First-principles data

## amorphous In-Ga-Zn oxide (In:Ga:Zn = 1:1:4), O atom (bonded to 2 In and 1 Ga; 3.15 Å from the defect) at an O vacancy holding one H (charge +1; as H on metal; the missing O was bonded to 1 In and 3 Zn; nearest metals Zn at 1.8 Å, Zn at 1.8 Å, Zn at 2.0 Å, In at 2.4 Å and Ga at 3.6 Å)
r²SCAN results
remark: such values missed their lab check; a learned potential made the glass
NQCC C_Q for ¹⁷O: 4.16 MHz
electric field gradient asymmetry parameter: 0.80

## non-crystalline In-Ga oxide of metal composition In:Ga = 2:1, O atom (bonded to 4 In at 2.12 to 2.25 Å), pristine structure from quench run 4
r²SCAN results
remark: such values missed their lab check; a learned potential made the glass; the sign means little, as η is near 1
NQCC C_Q for ¹⁷O: -2.54 MHz
electric field gradient asymmetry parameter: 0.91